We ran detailed balance with unit sticking on RPBE//rev-vdW-DF2 on Al(C2H5)F2 adsorbed on the (100) facet of NiAl with Al as the terminating layer (remark: the same calculation in rev-vdW-DF2 missed its lab check on binding energies) and found that its log10 of the desorption rate constant in s⁻¹ (200 °C) is -1.0, its log10 of the desorption rate constant in s⁻¹ (300 °C) is 2.2 and its log10 of the desorption rate constant in s⁻¹ (400 °C) is 4.5. We ran ωB97M-V//r2SCAN+rVV10 on RuO4/hydroxylated m-HfO2(001), bridging OH density 7.6 nm⁻² (coverage 0.95 per nm², intact) (remark: not checked against measurements) and found that its adsorption energy (negative if bound) is -0.62 eV.